Within r²SCAN, Ru (hcp) sigma-7 (213̄0)[0001] symmetric tilt boundary containing Cr (substituting for Ru 3.1 Å from the boundary plane, one solute atom per 0.61 nm²) (remark: this method missed its lab check) is found to have an E_seg vs. substitutional solute in bulk Ru (E_seg < 0: segregation favored) of -0.15 eV.